Calculated properties

(100) Mn2GaSi surface [Pmn21, No. 31], thickness t = 5.8 Å
functional: DFT-LDA
magnetic moment per atom: 1.4 μB per atom

In3GaPSb3 [Pmm2], neutral Sb vacancy (site 2 of 3), 32-atom cell, from the pure elements
functional: PET-MAD-S 1.6 (machine-learned potential)
formation enthalpy: 2.1 eV